r2SCAN+D3(BJ) predicts that ordered In₀.₇₅Ga₀.₂₅Se [#6] has a mean layer spacing of 8.320 Å.
MACE-MPA-0 (machine-learned potential) predicts that TaNb3Sn2O12 [P1] has a formation energy of -2.53 eV per atom.
r2SCAN+D3(BJ) gives the (10-11) surface of AlB2-type YB2 [P6/mmm] (6.8 Å film) a density of electronic states g(E) within roughly 0.2 eV on either side of the Fermi level of 0.389 states/eV per atom.
PBEsol gives a CaAs₂(010) slab [#11] (5.7-Å-thick slab) a surface energy γ of 0.86 J/m².
PBEsol gives P substituting for Te in ZrInTe [P4/nmm] (1 in 8) an energy of substitution of 0.37 eV.
HSE12 predicts that Hf substituting for Ca (Hf_Ca) in Ti₂CaO₄ [#63] (1 in every 6 substituted) (remark: doubtful: the cell isn't fully relaxed) has a density of electronic states g(E) within roughly 0.4 eV on either side of the Fermi level of 0.098 states/eV per atom.
LDA gives Sn₇GaSi₆Ge₁₀ [#1] (short dopant–dopant distance) (remark: doubtful: it includes the strain energy of another functional's geometry) an energy change ΔE on forming the pair from isolated defects of 0.225 eV.
HISS gives V3AlN [Cmcm] a calculated band gap of 0.00 eV.
HSE06 predicts that TiInCu₃Se₄ [#215] has a m_e* of 1.66 m_e.
WC gives a ScBa₂O₄(100) slab [#139] (6.2-Å-thick slab) an E_vac − E_F of 3.93 eV.
HISS gives a GaInSe₃(010) slab [#9] (6.0-Å-thick slab) a calculated smallest direct gap of 2.799 eV.
HSE06 gives a MgSbSe₂Br(100) slab [#12] (13.0-Å-thick slab) an average nearest-neighbor distance ⟨d_NN⟩ of 2.608 Å, a height difference between the highest and lowest nuclei in the film of 11.51 Å and a shortest nearest-neighbor distance of 2.510 Å.